When ZrAuSn2 in P4/nmm is calculated with DFT-r2SCAN, the ⟨ε_2^inter⟩ (800–2500 nm) is 39.